First-principles data

Q: What does r²SCAN give for the (10$\bar{1}$1) surface of CaCu5-type ThFe$_{5}$ (ThFe$_{2}$-terminated, with Fe beneath)?
A: The electron work function is 3.3 eV.